DFT results

Compound & Symmetry & System & Functional & Remark & Result \\
\hline
gaseous Zr(NEtMe)2 & - & name: bis(ethylmethylamido)zirconium & ωB97M-V//ωB97X-D3(BJ) & not checked against measurements & vertical electron detachment energy of the anion 0.49 eV \\
hexagonal TaN & P$\bar{6}$m2 & unsupported Ø 0.73 nm nanowire with [10$\bar{1}$0] axial orientation, made, Ta$_{10}$N$_{10}$ per period, 20 atoms in total & r²SCAN & magnetic here, unlike the bulk, perhaps spuriously & max. site magnetic moment 0.45 Bohr magnetons; lowest site magnetic moment (largest moment taken as positive) -0.12 Bohr magnetons; sum of local magnetic moments per 20-atom cell 0.99 Bohr magnetons \\
(101)-oriented α-cristobalite SiO$_2$ with a single-silanol surface concentration of 4.9 × 10¹⁴ cm⁻² & - & surface O atom (bonded to Si, and to Hf of the adsorbate; 0.4 Å below the adsorbate-free surface's top heavy atom) beside the adsorbed product of the step O-Hf(C5H5)(NMe2)2* + iPrOH → O-Hf(C5H5)(NMe2)(OiPr)* + HNMe2 (earlier: HfCp(NMe2)3 binds at O-H and loses NMe2 as HNMe2), surface concentration Γ = 0.61 nm⁻² & PBEsol ΔSCF on r2SCAN+rVV10 geometries & its lab check passed, but had no case like this; the product may have lower forms & O 1s core-level binding energy (CLBE, from the surface's pre-adsorption vacuum level, aligned to one measured peak) 536.53 eV; O 1s binding energy shift relative to the substrate peak -1.41 eV \\
an isolated pair of neutral Ti and Zr atoms & - & lowest electronic state found, relative to the separate atoms & scalar-relativistic LDA & not checked against measurements & V(r = 0.6 Å) 857.1 eV; V(r = 0.7 Å) 511.0 eV; V(r = 0.8 Å) 302.4 eV; V(r = 0.9 Å) 180.4 eV; V(r = 1 Å) 111.3 eV; V(r = 1.1 Å) 67.78 eV \\
gaseous MoH(CO)4 & - & name: tetracarbonylhydridomolybdenum & binary-encounter-Bethe (BEB) theory on Hartree-Fock orbitals with an ωB97M-V threshold & not checked against measurements; its ionization threshold is unsure; Hartree-Fock's electronic state may differ from DFT's & total electron impact ionisation cross-section at 50 eV 14.1 Å²; total electron impact ionisation cross-section at 70 eV 15.5 Å²; total electron impact ionisation cross-section at 100 eV 15.7 Å²; total electron impact ionisation cross-section at 200 eV 13.3 Å²; total electron impact ionisation cross-section at 500 eV 8.19 Å²; total electron impact ionisation cross-section at 1000 eV 5.07 Å² \\
non-crystalline In–Ga–Zn oxide with [In]:[Ga]:[Zn] = 2:1:1 & - & O atom (bonded to 3 In and 1 Ga; 3.07 Å from the defect) at interstitial H (charge +1; as a hydroxyl; nearest metals Zn at 2.4 Å, Ga at 2.5 Å, In at 2.7 Å, Zn at 2.8 Å and Ga at 3.1 Å) & LAK on r2SCAN geometries & such values missed their lab check; a learned potential made the glass & C_Q(¹⁷O) 3.14 MHz \\
monoclinic HfO$_2$ & P2$_1$/c & interstitial H (H$_{\mathrm{i}}$), net magnetization 0 μB (q = +1), 1 μB (q = 0), metastable geometry for q = 0 & r²SCAN & one charge is never the lowest (negative U); one charge would lose its carrier to a band; such values missed their lab check & lattice relaxation energy in charge state +1, starting from the relaxed structure of charge state 0 0.78 eV; Huang–Rhys factor for lattice relaxation after the charge-state change 0 → +1, evaluated in charge state +1 18; ħω_eff, charge state q = +1, along the +1/0 configuration coordinate 33 meV; ħω_eff, charge state q = 0, along the +1/0 configuration coordinate 22 meV \\
Sn in place of one Ir atom 3.8 Å below the Ir(100) surface & - & - & rev-vdW-DF2 & this method missed its lab check on pure metals; the real surface reconstructs, unlike this one & E$_f$(Sn_Ir) with μ_Sn from solid α-Sn and μ_Ir from solid Ir 0.70 eV \\
orthorhombic Si$_2$N$_2$O & Cmc2$_1$ & C at the N position neighboring interstitial H (C$_{\mathrm{N}}$–H$_{\mathrm{i}}$), defect charge -1, electron spin 1/2, point symmetry ~C1 & r2SCAN on HSE06 geometries & this charge is never the stable one & integrated spin density summed over all C sites 0.35 electrons; integrated spin density summed over all H sites 0.35 electrons; integrated spin density summed over all N sites 0.09 electrons; integrated spin density summed over all O sites 0.08 electrons; integrated spin density summed over all Si sites 0.12 electrons \\
reduced-density amorphous InGaZnO$_4$ (ρ = 5.24 g cm⁻³) & - & O atom (bonded to 3 In and 1 Zn at 2.08 to 2.37 Å), melt-quench model no. 5, without defects & LAK on r2SCAN geometries & such values missed their lab check; a learned potential made the glass & C_Q(¹⁷O) 3.77 MHz \\
iron-doped tetragonal ZrO$_2$ (space group P42/nmc) with Fe on 6.25% of its cation sites and compensating vacancies on 1.56% of its O sites & - & unstressed, disorder represented by a single Zr$_{30}$Fe$_2$O$_{63}$ quasirandom cell & HSE06 on r2SCAN+rVV10 geometries & not checked against measurements & energy of the highest filled state with respect to the polar Pca2_1 phase's, with the anions as the alignment reference -0.05 eV; conduction band edge relative to that of the polar Pca21 phase, with levels aligned at the anions -0.07 eV \\
elementary step N$_2$H$_4$* → 2 NH$_2$* over Ru(0001) in the presence of 1.9 coadsorbed acac ligands per nm² & - & 1.59 nm² cell, acac: acetylacetonate & rev-vdW-DF2 & this method missed its lab check on clean surfaces' barriers; the clean surface's cell may differ in width & coverage-induced shift of the transition-state energy from its clean-surface value, both relative to the gas phase -0.22 eV \\
Si(111) with one H bonded to every outermost Si atom & - & etch step (*Si)SiH(OH)2 → *SiH + Si(OH)2(g) (Si(OH)2 leaving), lateral cell area of 1.15 nm² & r2SCAN+rVV10 & - & ΔZPE of the barrier -0.07 eV; ΔZPE of reaction with the products at infinite separation -0.07 eV \\
gaseous Ir(triaz)3 & - & triaz: 1,3-diisopropyltriazenido & PBE0-D3(BJ) & - & μ 0.37 D; orbital energy of the HOMO -5.33 eV; theoretical HOMO–LUMO gap 4.93 eV; ZPE 1623.0 kJ/mol; absolute entropy at 298 K (standard state) 862 J/(mol K); harmonic frequency of the strongest IR band 1416 cm-1 \\
AlH(CH$_3$) on Al/Ni-terminated NiAl(110) with 12.8 preadsorbed Al atoms/nm² & - & simulation cell of 0.94 nm² in the surface plane & optB88-vdW//rev-vdW-DF2 & the same calculation in rev-vdW-DF2 missed its lab check on clean surfaces; an adsorbed state may be short-lived & formation energy with respect to solid Al and gas-phase CH$_4$ 0.19 eV; ΔΔE_ads vs. clean surface (positive = weaker binding) 0.73 eV \\
the gas-phase reaction GaH2(OEt) → GaH + EtOH & - & - & CCSD(T)//PBE0-D3(BJ) & not checked against measurements & enthalpy of activation at 298 K (one step) 233.6 kJ/mol \\
gaseous Ga(NMe2)3 & - & name: tris(dimethylamido)gallium & ωB97M-V//ωB97X-D3(BJ) & not checked against measurements & IE_ad 7.33 eV; adiabatic electron affinity (AEA) 0.08 eV; vertical electron detachment energy of the anion 1.03 eV \\
β-Si3N4 & P63/m & C on Si's site next to Mg on Si's site, charge -2 & r²SCAN & - & net atomic charge from Bader analysis for one Si atom 3.8 Å from the center of the defect 3.08 e; net atomic charge from Bader analysis for one Si atom 4.2 Å from the center of the defect 3.07 e \\
the reaction CH3NH2* → CH3NH* + H* on Si/Ti-terminated C54-TiSi2(131) (axes a < b < c) & - & - & harmonic transition-state theory on RPBE//rev-vdW-DF2 & - & log10 of the rate constant of the forward reaction in s⁻¹ at 200 °C 3.5; log10 of the rate constant of the forward reaction in s⁻¹ at 300 °C 5.1; log10 of the rate constant of the forward reaction in s⁻¹ at 400 °C 6.3; log10 of the reverse rate coefficient in s⁻¹ per surface site at 300 °C, for unit coverages of the reacting species 7.6; reactive sticking coefficient at 300 °C (log10) -2.6 \\
amorphous gallium-zinc oxide (1:5 Ga:Zn) & - & Ga atom (neighbours O at 1.84, 1.90, 1.93, 1.93 and 2.18 Å; nearest metal Ga at 2.86 Å; 3.8 Å from the defect) at an O vacancy (charge +1; the missing O was bonded to 1 Ga and 3 Zn; nearest metals Ga at 1.7 Å, Zn at 1.9 Å, Zn at 2.5 Å, Zn at 2.7 Å and Ga at 3.2 Å) & r²SCAN & a learned potential made the glass; this form is never the stable one in HSE06 & N$_s$↑ − N$_s$↓ in the atom's PAW sphere 0.001 electrons; p-orbital spin population in the atom's PAW sphere 0.002 electrons; d-orbital spin population in the atom's PAW sphere 0.001 electrons \\
hexafluoroacetylacetone (enol) adsorbed on bare β-Mo2N(001) & - & 0.69 intact molecules per nm² & r2SCAN+rVV10 & this method missed its lab check; the surface is metastable, as it has a lower form & E$_{slab}$+ads − E$_{slab}$ − E$_{ads}$,free -4.15 eV \\
single Pt adatom on Pt(110)-(1×2), with missing rows & - & - & r2SCAN+rVV10 & the program warned about an electronic state; the slab's magnetism may be an artefact & d$_{TS}$(ad–Pt), shortest, lowest-barrier hop 2.48 Å; height above the topmost atom of the clean surface at the saddle point of the lowest-barrier hop 1.10 Å; Bader partial charge at the lowest-barrier hop's transition state -0.07 e; Hirshfeld spin moment (absolute value) of the diffusing adatom at the top of the lowest hopping barrier 0.02 Bohr magnetons \\
amorphous Al$_2$O$_3$ surface with an OH density of 7.2 nm⁻² & - & reaction O-H* + Ti(NMe2)4 → O-Ti(NMe2)3* + HNMe2 (Ti(NMe2)4 = tetrakis(dimethylamido)titanium), lateral cell area: 1.11 nm² & optB88-vdW//r2SCAN+rVV10 & r2SCAN+rVV10 missed its lab check on barriers; one patch of a glass that a learned potential made; other bonds change too; the slab has a lower form & activation energy from the adsorbed state 0.39 eV; ΔE‡ relative to the separated reactants -1.34 eV \\
reaction SiH2Cl2* → SiH2Cl* + Cl* on Ni/Si-terminated NiSi(111) precovered with 1.9 acac per nm² & - & 1.54 nm² cell, acac: acetylacetonate & harmonic transition-state theory on RPBE//rev-vdW-DF2 & - & log10 of the reverse rate coefficient in s⁻¹ per surface site at 300 °C, for unit coverages of the reacting species 1.7; log10(s$_r$) at 300 °C, with s$_r$ the reactive sticking coefficient without blocking by the layer -11.0 \\